{"compound": "tetragonal PdRhCa2N", "space_group": "P4/mmm, no. 123", "method": "HSE06 hybrid DFT", "average DOS within approximately ±0.4 eV of the Fermi level [states/eV per atom]": 0.345}
{"compound": "tetragonal ZrF4", "space_group": "I41/amd, no. 141", "method": "DD-r²SCANH", "calculated largest eigenvalue gap in the neighborhood of the Fermi level [eV]": 10.92, "calculated occupied-unoccupied gap [eV]": 10.92}
{"compound": "Rh2Ti", "system": "(010) slab, about 8 Å thick, with Co for the outermost Rh", "method": "r2SCAN meta-GGA", "remark": "doubtful", "average DOS within approximately ±0.2 eV of the Fermi level [states/eV per atom]": 0.688, "spin polarisation of the electronic states near the Fermi level [%]": -29.89, "maximum atom-resolved spin moment [Bohr magnetons]": 1.969}
{"compound": "monoclinic Zn3Ag2Au6", "space_group": "C2/m, no. 12", "system": "(001) slab, 10.3 Å film", "method": "GGA-PBEsol", "calculated energy band gap [eV]": 0.0}
{"compound": "trigonal AgPt2Se3", "space_group": "P-3m1, no. 164", "method": "r2SCAN meta-GGA", "elastic stiffness coefficient c44 [GPa]": 14.43, "ν (Hill average)": 0.343, "longitudinal acoustic velocity (polycrystalline average) [km s⁻¹]": 3.068, "isotropic aggregate VS [km s⁻¹]": 1.499, "elastic Debye temperature θD [K]": 182.1}
{"compound": "orthorhombic NiBa4", "space_group": "Fdd2, no. 43", "method": "HSE06 hybrid DFT", "average DOS within approximately ±0.4 eV of the Fermi level [states/eV per atom]": 0.765}
{"compound": "monoclinic Sc6Sb5Te", "space_group": "C2/m, no. 12", "system": "(010) slab, 6.2 Å film", "method": "GGA-PBEsol", "surface energy σ [J/m^2]": 1.3}
{"compound": "orthorhombic perovskite AlScO3", "system": "oxygen-site carbon (site 1 of 2), 8.33% C", "method": "mBEEF", "total spin moment ms of the cell [Bohr magnetons]": 2, "maximum atom-resolved spin moment [Bohr magnetons]": 0.754}
{"compound": "Pd4Mg3Al", "space_group": "Im-3m", "method": "GGA-PBEsol", "calculated energy band gap [eV]": 0.0}
{"compound": "monoclinic Sn4Ge4Se5Te3", "space_group": "Pm, no. 6", "system": "two-dimensional (2D) nanosheet, 1 layer", "method": "DFT-LDA", "remark": "doubtful: the cells may differ in a second way, such as a distortion that only some of them made, so their differences needn't come from the stated change", "hole effective mass (harmonic mean over directions) [m0]": 0.193}
{"compound": "tetragonal IrRuO4", "space_group": "I41md, no. 109", "method": "HSE06 hybrid DFT", "average DOS within approximately ±0.4 eV of the Fermi level [states/eV per atom]": 0.324}
{"compound": "TaGe2", "space_group": "P3212", "system": "Li substituting for Ge, 1 in 18", "method": "HSE06 hybrid DFT", "substitution energy [eV]": 0.0}
{"compound": "Zn2AgPd8", "system": "(010) slab, about 10 Å thick (on the ordered crystal's own axes)", "method": "GGA-PBEsol", "unit-cell parameter a [angstrom]": 4.036, "lattice parameter b [angstrom]": 11.85, "average nearest-neighbor distance [angstrom]": 2.579, "distance between the outermost atomic planes [angstrom]": 9.347}
{"compound": "trigonal TiHf2Se3Te3", "space_group": "P3m1, no. 156", "system": "neutral missing tellurium atom (site 3 of 3), 36-atom cell, from the pure elements", "method": "r²SCAN+D3(BJ)", "formation enthalpy [eV]": 2.8}
{"compound": "trigonal Sn6Cu4AuCo", "space_group": "P-3m1, no. 164", "method": "GGA-PBEsol", "remark": "without LO-TO splitting", "highest phonon wavenumber at q = 0 (without LO–TO splitting) [cm⁻¹]": 249}
{"compound": "monoclinic InKGe2O6", "space_group": "C2/c, no. 15", "system": "(001) slab, 5.4 Å film", "method": "HISS", "calculated energy band gap [eV]": 3.4}